Calculated properties

Q: What does RPBE//rev-vdW-DF2 give for the reaction SiH4* → SiH3* + H* on Rh(111) precovered with 1.3 hfac per nm² (1.57 nm² cell, hfac: hexafluoroacetylacetonate) (remark: an adsorbed state may be short-lived; only a state on top of the layer, and a chemisorbed one may have been missed; it may split as it lands; no saddle, as the path falls straight to the products; further bonds break past the saddle; the top lies below the separated reactants or products)?
A: The peak energy of the proposed reaction pathway with respect to the adsorbed reactant is -0.04 eV.

Q: What does r²SCAN+rVV10//rev-vdW-DF2 give for the reaction Cu(CH3N(CH2)CH2CH(CH3)O)(dmap)* → Cu(dmap)* + CH3N(CH2)CH2CH(CH3)O* on Al/Cu-terminated θ-CuAl2(101) (dmap: 1-dimethylamino-2-propoxide) (remark: the same calculation in rev-vdW-DF2 missed its lab check; the surface itself rearranges; no saddle was found on the path; the top lies below the separated reactants or products)?
A: The peak energy of the proposed reaction pathway with respect to the adsorbed reactant is -0.14 eV.

Task: estimate the r²SCAN+rVV10//rev-vdW-DF2 result for the reaction RhCl(CO)2* → RhCl(CO)* + CO* on Si-terminated MnP-type RhSi(011) (axes b < a < c) precovered with 7.6 CH3 per nm² (1.58 nm² surface supercell) (remark: the same calculation in rev-vdW-DF2 missed its lab check on clean surfaces' barriers; the surface itself rearranges; the layer rearranges into a higher form than its reference, and a lower one may exist; the search may have missed a lower arrangement of the layer; the barrier may be far too high, as the top wasn't joined to the reactant; no saddle, as the path falls straight to the products).
Answer: peak energy of the proposed reaction pathway with respect to the adsorbed reactant 0.52 eV

Q: What does RPBE//rev-vdW-DF2 give for the reaction Ta(CH3)3Cl2* → Ta(CH3)2Cl2* + CH3* on Si-terminated TaSi2(10-12) precovered with 11.8 Si per nm² (1.53 nm² cell) (remark: the surface itself rearranges; no saddle, as the path falls straight to the products; further bonds break past the saddle; the reactant is unbound in this method, so this means little)?
A: The peak energy of the proposed reaction pathway with respect to the adsorbed reactant is 0.18 eV.

Q: What does RPBE//rev-vdW-DF2 give for the elementary step NbF5* → NbF4* + F* on the F-precovered (13.7 per nm²) Si-terminated NbSi2(10-12) surface (1.53 nm² surface supercell) (remark: the surface itself rearranges; an adsorbed state may be short-lived; it may split as it lands; the layer rearranges into a higher form than its reference, and a lower one may exist; may include a further rebuilding of the surface; no saddle, and the path may rise further; the reactant is unbound in this method, so this means little)?
A: The peak energy of the proposed reaction pathway with respect to the adsorbed reactant is 4.40 eV.

Q: What does RPBE//rev-vdW-DF2 give for Si3H8* → SiH3SiH2SiH2* + H* on NiSi(111), Ni/Si termination, 1.9 OCH(CH3)CH2NMe2 per nm² precoverage (1.54 nm² cell, dmap: 1-dimethylamino-2-propoxide) (remark: an adsorbed state may be short-lived; it may split as it lands; the layer has a lower arrangement that the search missed; getting through the layer probably has a higher barrier; no saddle, as the path falls straight to the products; the reactant is unbound in this method, so this means little)?
A: The peak energy of the proposed reaction pathway with respect to the adsorbed reactant is 0.36 eV.

Q: What does optB88-vdW//rev-vdW-DF2 give for cyclo[CH(SiI2)CHCHCHCH]* → cyclo[CH(SiI)CHCHCHCH]* + I* on Co/Si-terminated CoSi2(110) (remark: the same calculation in rev-vdW-DF2 missed its lab check; no saddle, as the path falls straight to the products; the top lies below the separated reactants or products)?
A: The peak energy of the proposed reaction pathway with respect to the adsorbed reactant is -0.09 eV.

Task: estimate the r²SCAN+rVV10//rev-vdW-DF2 result for the reaction AlH* → Al* + H* on Pt(111) (remark: the same calculation in rev-vdW-DF2 missed its lab check; no saddle, as the path falls straight to the products).
Answer: peak energy of the proposed reaction pathway with respect to the adsorbed reactant 0.20 eV

Q: What does RPBE//rev-vdW-DF2 give for the dissociation of adsorbed Ta(CH3)3(NH)Cl2 to adsorbed Ta(CH3)3Cl2 and NH on N-terminated ε-TaN(10-11) (remark: no saddle, and the path may rise further)?
A: The peak energy of the proposed reaction pathway with respect to the adsorbed reactant is 1.85 eV.

Q: What does rev-vdW-DF2 give for Ru(CH2CHCHCH2)(CO)3(ads) → Ru(CO)3(ads) + CH2CHCHCH2(ads) on H-covered Ru(0001), initial H coverage 10.1 atoms nm⁻² (1.59 nm² surface supercell) (remark: this method missed its lab check on clean surfaces' barriers; a ligand is bound by another atom than usual; the barrier may be too high, as the path starts above the reactants' lowest state; the search may have missed a lower arrangement of the layer; no saddle was found on the path)?
A: The peak energy of the proposed reaction pathway with respect to the adsorbed reactant is 0.86 eV.

Q: What does rev-vdW-DF2 give for the reaction Sc(Me-amd)3* → Sc(Me-amd)2* + Me-amd* on Al/Sc-terminated Al3Sc(111) precovered with 6.9 CH3 per nm² (2.03 nm² cell, Me-amd: N,N'-dimethylacetamidinate) (remark: this method missed its lab check on clean surfaces' barriers; the layer rearranges into a higher form than its reference, and a lower one may exist; no saddle, and the path may rise further)?
A: The peak energy of the proposed reaction pathway with respect to the adsorbed reactant is 1.26 eV and the peak energy of the proposed reaction pathway with respect to the gaseous reactant is 0.39 eV.

Task: estimate the RPBE//rev-vdW-DF2 result for O3(ad) → O2(ad) + O(ad) on EtCp/Ir(111) (EtCp precoverage 1.2 × 10¹⁴ cm⁻²) (1.61 nm² surface supercell) (remark: an adsorbed state may be short-lived; it may split as it lands; no saddle, as the path falls straight to the products).
Answer: peak energy of the proposed reaction pathway with respect to the adsorbed reactant 0.07 eV

Q: What does RPBE//rev-vdW-DF2 give for IrCl(CO)3* → Ir(CO)3* + Cl* on Al/Ir-terminated IrAl(110) with 5.9 Cl/nm² preadsorbed (1.02 nm² surface supercell) (remark: the layer rearranges into a higher form than its reference, and a lower one may exist; an adsorbed state may be short-lived; the barrier may be far too high, as the top wasn't joined to the reactant; no saddle, as the path falls straight to the products; the reactant is unbound in this method, so this means little)?
A: The peak energy of the proposed reaction pathway with respect to the adsorbed reactant is 0.46 eV.

Q: What does optB88-vdW//rev-vdW-DF2 give for AlI4* → AlI3* + I* on D0₂₃-ZrAl3(110), Al-terminated (remark: the same calculation in rev-vdW-DF2 missed its lab check; no saddle, as the path falls straight to the products)?
A: The peak energy of the proposed reaction pathway with respect to the adsorbed reactant is 0.11 eV.

Q: What does RPBE//rev-vdW-DF2 give for the reaction Si2H6* → 2 SiH3* on Mo(321) precovered with 5.4 Si per nm² (1.11 nm² cell) (remark: an adsorbate has partly split; it may split as it lands; the barrier may be far too high, as the top wasn't joined to the reactant; no saddle, as the path falls straight to the products; further bonds break past the saddle)?
A: The peak energy of the proposed reaction pathway with respect to the adsorbed reactant is 0.79 eV.

Task: estimate the optB88-vdW//rev-vdW-DF2 result for the reaction Al(dmap)(CH3)* → Al(dmap)* + CH3* on Al-terminated NiAl(100) (dmap: 1-dimethylamino-2-propoxide) (remark: the same calculation in rev-vdW-DF2 missed its lab check; no saddle was found on the path).
Answer: peak energy of the proposed reaction pathway with respect to the adsorbed reactant 0.27 eV